DFT results

Ba2CuSi2O7 in P-421m, S substituting for O (site 1 of 3), 1 in 28 by r²SCAN → average of the 2 shortest interatomic distances from the doping site 2.145 Å, relative change in mean atomic volume 2.514 %
FeAl in Pm-3m, Mo substituting for Al, 1 in 16 by GGA-PBEsol → lattice parameter along the a axis 2.849 Å, average of the 8 shortest interatomic distances from the doping site 2.473 Å, relative change in mean atomic volume 0.429 %
BiSb3Te6 in P21/m by GGA-PBEsol → ΔE$_f$ -0.10 eV per atom
Ca$_2$NCl in P6$_3$/mmc by LDA (remark: doubtful: it includes the strain energy of another functional's geometry) → ΔE$_f$ -1.89 eV per atom
Mn$_2$SbVO$_6$ in P2$_1$/c, (0 1 0) slab, 5.4 Å film by GGA-PBEsol (remark: not the ground state) → largest local magnetic moment (spin contribution) 4.033 μ_B
BaSr5O6 in C2/m by GGA-PBEsol → polycrystalline shear modulus in the Voigt-Reuss-Hill approximation 54.56 GPa, VRH-averaged elastic modulus E 136.4 GPa, ν$_{VRH}$ 0.250, longitudinal sound velocity v$_l$ (polycrystalline) 5.552 km/s, transverse wave speed c$_T$ in a polycrystalline solid 3.205 km/s
Ra$_2$TlTaO$_6$ in Fm$\bar{3}$m by HSE06 → lattice parameter along the a axis 8.487 Å, ρ$_{calc}$ 10.14 g/cm^3, mean nearest-neighbor separation 2.219 Å, minimum interatomic distance 1.990 Å
K2ScRuO6 in Fm-3m, Rb replacing K, site fraction 1/8 by r²SCAN → energy of substitution 0.34 eV
PbSn$_4$SeTe$_4$ in I4/mmm by r²SCAN → lattice parameter along the a axis 4.479 Å, c 31.68 Å, ρ$_{calc}$ 6.646 g/cm^3, mean nearest-neighbor separation 3.131 Å, minimum interatomic distance 3.043 Å
La4GeTe3 in Cmmm, Se substituting for Te (site 2 of 2), 1 in 12 by r2SCAN+SOC (remark: doubtful: it includes the strain energy of another functional's geometry) → energy of substitution -0.82 eV
Ba$_2$HoNbO$_6$ in Fm$\bar{3}$m by GGA-PBEsol → mean atomic volume 14.8 A^3/atom
Ta$_2$Si in I4/mcm, K substitutional on Ta, 1 in 16 by SOGGA11 → energy of substitution 6.23 eV
Cr$_3$NbTi$_2$N$_6$ in P3m1, neutral native N interstitial, 48-atom cell by GGA-PBEsol → N(E) within ~0.4 eV of E$_F$ 0.490 states/eV per atom, spin polarization P close to the Fermi level 22.33 %, total magnetic moment per cell 26.12 μ_B, largest local magnetic moment (spin contribution) 2.045 μ_B
Hf2TiMo9 in Immm by r²SCAN → ΔE$_f$ -0.08 eV per atom
Mg2ZrO4 in Fd-3m by r2SCAN0 → calculated largest spacing between adjacent energy levels near the Fermi level 7.344 eV, calculated E$_{gap}$ (HOMO-LUMO) 7.344 eV
Fe$_8$CoRhPt$_2$ in C2/m by r²SCAN → net magnetic moment μ 2.31 Bohr magnetons per atom